{"formula": "6-atom Co cluster on the bare m-HfO2(-111) surface", "case": "lowest-energy geometry found, no chemical reaction with the support", "xc": "DFT-PBEsol", "remark": "the same calculation in r2SCAN+rVV10 missed its lab check; a cluster changed between flat and heaped in this method; the flat form isn't level", "E_f/atom, referenced to the bulk metal [eV]": 1.85, "energy released per atom on forming the adsorbed cluster from free gas-phase atoms (positive if exothermic) [eV]": 3.97, "fragmentation energy into adsorbed clusters of 4 and 2 atoms [eV]": 2.53, "fragmentation energy into adsorbed clusters of 3 and 3 atoms [eV]": 2.62}